Computed values

compound; system; theory; remark; ¹¹⁵In quadrupolar coupling constant C_Q [MHz]; electric field gradient asymmetry parameter
amorphous InGaZnO4 of low density (5.24 g/cm³); "In atom (neighbours O at 2.01, 2.02, 2.11 and 2.12 Å; nearest metal Ga at 3.24 Å; 2.64 Å from the defect) at interstitial H (charge +1; as a hydroxyl; nearest metals Zn at 2.4 Å, In at 2.6 Å, In at 2.9 Å, In at 3.1 Å and Ga at 3.2 Å)"; HSE06 on r2SCAN geometries; "such values missed their lab check, which had only other elements; a learned potential made the glass; the sign means little, as η is near 1"; 271; 0.99